Computed values

At the Tersoff (force field) level, ZnO in P63mc, #186 (biaxially strained by -0.5% in the (11-20) plane) (remark: without LO-TO splitting) shows a highest Γ-point phonon frequency of 679 cm⁻¹.
At the r²SCAN+D3(BJ) level, CTe2 in Pa-3, #205 (remark: without LO-TO splitting) shows a highest Γ-point phonon frequency of 1116 cm⁻¹.
Measurements on unstrained GaSe (ε, P-6m2) find a highest zone-centre phonon of 307.8 cm⁻¹ (single crystal, 298 K, A1', highest Raman-active mode, Raman scattering). According to r²SCAN+D3(BJ), delta-GaSe ([1-100] axis strained uniaxially by +1%) (remark: without LO-TO splitting) has a highest Γ-point phonon frequency of 309 cm⁻¹.
At the WC level, ordered HfIn0.5Ga0.5 in P4/mmm, #123 (remark: without LO-TO splitting) shows a highest Γ-point phonon frequency of 215 cm⁻¹.